Calculated properties

## neutral Cu atom interacting with a neutral As atom in vacuum, minimum-energy electronic state among those found
scalar-relativistic r2SCAN results
splitting between the two lowest-energy electron configurations found (R = 1.1 Å): 0.17 eV
splitting between the two lowest-energy electron configurations found (R = 1.2 Å): 0.39 eV
splitting between the two lowest-energy electron configurations found (R = 1.3 Å): 0.81 eV

## neutral Na atom interacting with a neutral Hf atom in vacuum, minimum-energy electronic state among those found
scalar-relativistic r2SCAN results
splitting between the two lowest-energy electron configurations found (R = 0.3 Å): 0.24 eV
splitting between the two lowest-energy electron configurations found (R = 0.35 Å): 0.44 eV
splitting between the two lowest-energy electron configurations found (R = 0.4 Å): 0.34 eV
splitting between the two lowest-energy electron configurations found (R = 0.45 Å): 0.28 eV
splitting between the two lowest-energy electron configurations found (R = 0.5 Å): 0.27 eV
splitting between the two lowest-energy electron configurations found (R = 0.6 Å): 0.48 eV